DFT results

crystal  symmetry  theory  result
ZrPS  Immm  r²SCAN  unscreened plasma energy of free electrons 1.77 eV; least unscreened plasma energy over polarisations 0.81 eV; lowest plasmon 20.35 eV; sunlight absorbed by an opaque piece 61 %; daylight through a 10 nm film 39 %; width of hyperbolic range 0.29 eV
CaAu$_{4}$In  Cmcm  r²SCAN  unscreened plasma energy of free electrons 5.50 eV; least unscreened plasma energy over polarisations 4.68 eV; lowest plasmon 9.78 eV; plasmonic quality −ε1/ε2 at 633 nm 1.1; sunlight absorbed by an opaque piece 27 %; daylight through a 10 nm film 31 %
Ag$_{4}$In$_{5}$  C2/m  r²SCAN  unscreened plasma energy of free electrons 6.57 eV; least unscreened plasma energy over polarisations 5.93 eV; lowest plasmon 10.31 eV; plasmonic quality −ε1/ε2 at 633 nm 1.2; sunlight absorbed by an opaque piece 18 %; daylight through a 10 nm film 17 %
Y$_{4}$GeSeS$_{2}$  P2/m  r²SCAN  unscreened plasma energy of free electrons 4.33 eV; least unscreened plasma energy over polarisations 3.98 eV; lowest plasmon 17.18 eV; sunlight absorbed by an opaque piece 55 %; daylight through a 10 nm film 54 %; width of hyperbolic range 0.00 eV
Ca$_{3}$Au$_{2}$  P4/mbm  r²SCAN  unscreened plasma energy of free electrons 3.67 eV; least unscreened plasma energy over polarisations 3.44 eV; lowest plasmon 3.81 eV; width of clear window above plasmon 0.00 eV; plasmonic quality −ε1/ε2 at 633 nm 1.1; sunlight absorbed by an opaque piece 31 %
CaRhAl  Pbcm  r²SCAN  unscreened plasma energy of free electrons 3.30 eV; least unscreened plasma energy over polarisations 2.12 eV; lowest plasmon 12.08 eV; plasmonic quality −ε1/ε2 at 633 nm 0.26; sunlight absorbed by an opaque piece 43 %; daylight through a 10 nm film 32 %
Ta$_{2}$MoSe$_{6}$  C2/m  r2SCAN+rVV10  unscreened plasma energy of free electrons 1.68 eV; least unscreened plasma energy over polarisations 0.89 eV; lowest plasmon 21.01 eV; sunlight absorbed by an opaque piece 63 %; daylight through a 10 nm film 36 %; width of hyperbolic range 0.01 eV
ZrRhSi$_{3}$  Cmmm  r²SCAN  unscreened plasma energy of free electrons 3.83 eV; least unscreened plasma energy over polarisations 2.41 eV; lowest plasmon 19.21 eV; sunlight absorbed by an opaque piece 46 %; daylight through a 10 nm film 23 %; width of hyperbolic range 0.00 eV
Ca$_{2}$PdZn$_{3}$Ge$_{4}$  P$\bar{4}$m2  r²SCAN  unscreened plasma energy of free electrons 4.79 eV; least unscreened plasma energy over polarisations 3.72 eV; lowest plasmon 14.10 eV; sunlight absorbed by an opaque piece 38 %; daylight through a 10 nm film 30 %; width of hyperbolic range 0.22 eV
Chevrel-phase PbMo$_{6}$Se$_{8}$  -  r²SCAN  unscreened plasma energy of free electrons 1.24 eV; least unscreened plasma energy over polarisations 1.11 eV; lowest plasmon 19.24 eV; sunlight absorbed by an opaque piece 60 %; daylight through a 10 nm film 31 %; width of hyperbolic range 0.00 eV
ScMgAu$_{4}$Al$_{2}$  R$\bar{3}$m  r²SCAN  unscreened plasma energy of free electrons 5.96 eV; least unscreened plasma energy over polarisations 5.73 eV; lowest plasmon 12.38 eV; plasmonic quality −ε1/ε2 at 633 nm 0.79; sunlight absorbed by an opaque piece 29 %; daylight through a 10 nm film 27 %
Y3Ir4P4  Immm  r²SCAN  unscreened plasma energy of free electrons 2.63 eV; least unscreened plasma energy over polarisations 1.73 eV; lowest plasmon 19.72 eV; sunlight absorbed by an opaque piece 55 %; daylight through a 10 nm film 31 %; width of hyperbolic range 0.00 eV
Sr$_{6}$PdAu$_{5}$  Cmmm  r²SCAN  unscreened plasma energy of free electrons 5.34 eV; least unscreened plasma energy over polarisations 5.27 eV; lowest plasmon 6.95 eV; plasmonic quality −ε1/ε2 at 633 nm 0.18; sunlight absorbed by an opaque piece 41 %; daylight through a 10 nm film 45 %
BaLaPt$_{2}$  R$\bar{3}$m  r²SCAN  unscreened plasma energy of free electrons 4.26 eV; least unscreened plasma energy over polarisations 4.18 eV; lowest plasmon 1.06 eV; interband onset 0.38 eV; width of clear window above plasmon 0.00 eV; sunlight absorbed by an opaque piece 57 %
Sc$_{5}$NS$_{4}$  I4/mmm  r²SCAN  unscreened plasma energy of free electrons 4.74 eV; least unscreened plasma energy over polarisations 2.81 eV; lowest plasmon 2.51 eV; width of clear window above plasmon 0.83 eV; plasmonic quality −ε1/ε2 at 633 nm 0.61; sunlight absorbed by an opaque piece 41 %
BaCu$_{5}$In  I$\bar{4}$m2  r²SCAN  unscreened plasma energy of free electrons 4.32 eV; least unscreened plasma energy over polarisations 4.23 eV; lowest plasmon 11.40 eV; plasmonic quality −ε1/ε2 at 633 nm 0.89; sunlight absorbed by an opaque piece 35 %; daylight through a 10 nm film 36 %